When (cyclopentadienyl)trimethoxohafnium adsorbed on a full inhibitor layer of butanethiol (bound by BuSH + OH* → C4H9S* + H2O; 3.3 per nm²) on amorphous HfO2 with 6.7 OH per nm² (1.19 nm² cell) is calculated with r2SCAN+rVV10 (remark: not checked against measurements; one patch of a glass that a learned potential made), the molecular adsorption energy, E(surface + molecule) − E(surface) − E(molecule) is -0.75 eV.
When MoF6 adsorbed on rutile SnO₂(110), hydroxylated (terminal OH: 4.7 nm⁻², bridging OH: 4.7 nm⁻²) (supercell area of 1.29 nm²) is calculated with HSE06-D3(BJ)//r2SCAN+rVV10 (remark: not checked against measurements; includes a surface proton's move; sensitive to the slab's thickness), the molecular adsorption energy, E(surface + molecule) − E(surface) − E(molecule) is -1.28 eV.
We ran optB88-vdW//r2SCAN+rVV10 on the reaction O-H* + RuCp2 → O-Ru(C5H5)* + CpH (RuCp2 = bis(cyclopentadienyl)ruthenium) on dried amorphous SiO2, with strained, exposed Si and 1.4 free OH per nm² (1.45 nm² cell) (remark: r2SCAN+rVV10 missed its lab check on barriers; one patch of a glass that a learned potential made; the slab has a lower form) and found that its activation barrier from the adsorbed state is 1.77 eV and its apparent barrier (transition state vs. separated reactants) is 0.83 eV.
We ran transition-state theory on optB88-vdW//r2SCAN+rVV10 on the reaction Ru(PhEt)(Et-chd) → Ru(PhEt)* + Et-chd (Ru(PhEt)(Et-chd) = (1-ethyl-1,4-cyclohexadiene)(ethylbenzene)ruthenium) on amorphous Si₃N₄ with F and NH surface densities of 4.3 and 4.3 nm⁻², respectively (surface cell area 1.16 nm², p = 10 Pa) (remark: not checked against measurements; its edge-sharing tetrahedra may be unusually reactive; one patch of a glass that a learned potential made; the slab has a lower form) and found that its lg(k_des/s⁻¹) for gaseous product desorption, T = 250 °C is 11.7.
We ran HSE06-D3(BJ)//r2SCAN+rVV10 on the reaction O-H* + HfCl4 → O-HfCl3* + HCl at a full inhibitor layer of pyridine (bound by pyridine → C5H4N* + H*; 2.0 per nm²) on amorphous MoO₃ with 4.1 OH/nm² (model of the native oxide on Mo) (supercell area of 1.46 nm²) (remark: not checked against measurements; a structure isn't fully relaxed; one patch of a glass that a learned potential made) and found that its energy of the adsorbed products relative to the separated reactants is -1.01 eV.
When the reaction Ru(chd)(CO)3 → Ru(CO)3* + chd* (Ru(chd)(CO)3 = tricarbonyl(1,3-cyclohexadiene)ruthenium) at a full inhibitor layer of acetylacetone (enol) (bound by Hacac → C5H7O2* + ½ H2; 2.7 per nm²), less one molecule per cell, on clean (111) surface of copper (supercell area of 1.48 nm²) is calculated with optB88-vdW//r2SCAN+rVV10 (remark: not checked against measurements; a higher saddle may lie on the way; the inhibitors move aside, over an unknown barrier), the apparent barrier (transition state vs. separated reactants) is -0.71 eV, the activation barrier from the adsorbed state is 0.36 eV and the change in transition-state energy on inhibition, inhibited minus uninhibited, most favourable site on each surface is -0.08 eV.
We ran transition-state theory on optB88-vdW//r2SCAN+rVV10 on the reaction C2H5S* + H2 → C2H6S + H* at a full inhibitor layer of diethyl sulfide (bound by Et2S → C2H5S* + C2H5*; 2.5 per nm²) on clean (0001) surface of ruthenium (surface cell area 1.57 nm², p = 10 Pa) (remark: r2SCAN+rVV10 missed its lab check on layers' densities and losses; the reference surface relaxed to a lower form) and found that its log10 k_r (reverse reaction, k_r in s⁻¹) at 250 °C is 12.7, its Arrhenius activation energy for product desorption into the gas phase at 250 °C is 0.71 eV, its lg(k_des/s⁻¹) for gaseous product desorption, T = 250 °C is 10.8 and its log10 of the reactive sticking probability at 250 °C is -12.9.
We ran transition-state theory on r2SCAN+rVV10 on bis(acetylacetonato)dioxomolybdenum adsorbed on a full inhibitor layer of acetylacetone (enol) (bound by Hacac → C5H7O2* + ½ H2; 2.7 per nm²), less one molecule per cell, on bare W(110) (1.48 nm² cell, gas at 10 Pa) (remark: not checked against measurements; with estimated vibrations) and found that its log10 θ_mol,eq (fractional, non-reactive) at 250 °C is 0.0.